Computed values

According to HISS, the fluorine-bismuth pair (F(i)–Bi(Si)) in silicon (Si) (net spin 0 μB at charge +2 and 1 μB at charge +1) (remark: one charge is never the lowest (negative U); the pair isn't bound at some charges; such values missed their lab check) has a ΔE_rel at q = +2, initial geometry q = +1 of 0.23 eV, a S (q = +2, from the q = +1 geometry) of 8.8, a 1D effective phonon energy ħΩ, charge +2, +2/+1 CCD of 26 meV, a 1D effective phonon energy ħΩ, charge +1, +2/+1 CCD of 15 meV and a free-to-bound emission linewidth at 0 K (hole capture in charge state +1) of 0.20 eV.
According to DD-r²SCAN, As on O's site in monoclinic ZrO2 (space group P21/c) (on the O site with 4 Zr neighbours at a mean 2.21 Å, net spin 0 μB at charge +3 and 1 μB at charge +2, in a metastable form at charge +2) (remark: it has rearranged away from the named sites; one charge is never the lowest (negative U); from an extrapolated curve; such values missed their lab check) has a ΔE_rel at q = +2, initial geometry q = +3 of 0.82 eV and a S (q = +2, from the q = +3 geometry) of 17.